{"compound": "Mn7O8", "space_group": "I4/mmm", "method": "PBE+U", "formation enthalpy [eV atom⁻¹]": -1.96}
{"compound": "KLi2BAs2", "space_group": "I4/mmm", "method": "r2SCAN meta-GGA", "formation enthalpy [eV atom⁻¹]": -0.51}
{"compound": "La3GeC", "space_group": "P4/mmm", "method": "r2SCAN meta-GGA", "formation enthalpy [eV atom⁻¹]": -0.44}
{"compound": "Pb5Ti2O9", "space_group": "Imm2", "method": "r²SCAN+rVV10", "formation enthalpy [eV atom⁻¹]": -2.04}
{"compound": "Fe2CrGe", "space_group": "I4/mmm", "method": "DFT (PBE)", "formation enthalpy [eV atom⁻¹]": -0.03}
{"compound": "Ni2BeP", "space_group": "Fm-3m", "method": "r2SCAN meta-GGA", "formation enthalpy [eV atom⁻¹]": -0.33}
{"compound": "H3B7O9", "space_group": "C2", "method": "DFT (PBE)", "formation enthalpy [eV atom⁻¹]": -1.85}
{"compound": "Pt2CrO6", "space_group": "P42/mnm", "method": "r²SCAN+U", "formation enthalpy [eV atom⁻¹]": -1.19}
{"compound": "PdTlPb", "space_group": "P4/mbm", "system": "without spin polarization", "method": "r²SCAN+rVV10", "formation enthalpy [eV atom⁻¹]": -0.20}
{"compound": "mercury(I) oxide (Hg2O)", "space_group": "C2/c", "method": "r²SCAN+rVV10", "formation enthalpy [eV atom⁻¹]": -0.27}
{"compound": "FeNi3C", "space_group": "Pm-3m", "method": "r2SCAN meta-GGA", "formation enthalpy [eV atom⁻¹]": 0.19}
{"compound": "yttrium borate (YBO3)", "space_group": "Cmcm", "method": "r2SCAN meta-GGA", "formation enthalpy [eV atom⁻¹]": -3.31}